Calculated properties

With HSE06 hybrid DFT, we obtain for γ-MgH<sub>2</sub> (Pbcn starting configuration) (remark: doubtful: it includes the strain energy of another functional's geometry) an E − E<sub>rutile</sub> of 0.52 meV atom⁻¹.